Computed values

crystal	symmetry	case	method	remark	result
LiCo3O6	C2/m	+1% biaxial strain in the (001) plane	GGA-PBEsol	-	maximum distance from Li to its first-shell neighbors 2.180 Å; perpendicular strain ε⊥ along the (001) normal -0.732 %
ordered Ti0.25Zr0.75O2	#38	lattice parameters set to HfZr3O8 values	GGA-PBE	-	mean nearest-neighbour (NN) spacing 2.019 Å; mean Ti-site bond distance (CN = 4) 1.973 Å
ordered AlP0.2As0.8	#82	under biaxial strain of -4.5% in the (001) plane	HSE06@PBE	-	theoretical smallest valence-to-conduction band gap at the same k-point 2.025 eV
BiSbS3	#5	-	HSE06 hybrid DFT	-	theoretical bandgap 1.96 eV
germanium selenide (GeSe)	-	two-dimensional (2D) nanosheet	r2SCAN meta-GGA	doubtful: it relaxed to a cell whose proportions differ from the given one's by over 8%	lowest optical-branch frequency at the BZ center (negative for an imaginary mode) 69.05 cm-1
ScSbSe2Te	#160	-	SevenNet-l3i5+D3(BJ) (machine-learned potential)	-	mean atomic volume 26.9 Å^3/atom
As2SeTe2	#160	-	HSE06 hybrid DFT	-	theoretical smallest valence-to-conduction band gap at the same k-point 0.379 eV
Rb2CoSe2	#72	-	GGA-PBEsol	not the ground state	density 4.295 g/cm3; mean nearest-neighbour (NN) spacing 2.778 Å; unit-cell edge length a 7.139 Å; b 13.53 Å; unit-cell edge length c 6.207 Å; mean Rb-site bond distance (CN = 10) 3.567 Å
CdB2I8	#164	-	HSE06@PBE	-	theoretical smallest valence-to-conduction band gap at the same k-point 1.314 eV
Cd5ZnSSe5	#8	-1.2% [010] uniaxial strain	Stillinger-Weber (force field)	-	mean atomic volume 26.2 Å^3/atom
ordered HfGe0.5Si0.5O4	#82	under biaxial strain of +3% in the (110) plane	GGA-PBE	-	theoretical smallest valence-to-conduction band gap at the same k-point 4.231 eV
ZrRuCo2Si4	Pm	at 8 GPa	GGA-PBEsol	-	N(E) within ~0.2 eV of EF 0.478 states/eV per atom